First-principles data

Na4F (R-3m, rhombohedral) by r²SCAN → ΔE_f -1.09 eV/atom
MgLiCs3Se2I2 (I-4m2, tetragonal) by r2SCAN+rVV10 → ΔE_f -1.65 eV/atom